Calculated properties

Task: estimate the HSE06 result for Pt4Cu3Sn (I4/mmm).
Answer: theoretical electronic band gap 0.00 eV

Q: What does PBEsol give for the (11-20) surface plane of SrNiF6 (R-3m) (10.7 Å film)?
A: The theoretical minimum direct band gap is 1.065 eV.

Task: estimate the PET-OMat-S (machine-learned potential) result for the (101) surface plane of MnAl (P4/mmm) (10.7 Å film).
Answer: surface formation energy 1.67 J/m²

Task: estimate the r2SCAN+D3(BJ) result for neutral antisite tin on the hafnium sublattice in HfSnSe2Te2 (P-3m1) (24-atom cell).
Answer: N(E) within ~0.4 eV of E_F 0.190 states/eV per atom